First-principles data

With MACE-MPA-0 (machine-learned potential), we obtain for ordered Sr₀.₅Ca₀.₅O [P4̄m2, No. 115] an E_mix (ref. CaO and SrO, both F4̄3m) of 13.20 meV/atom.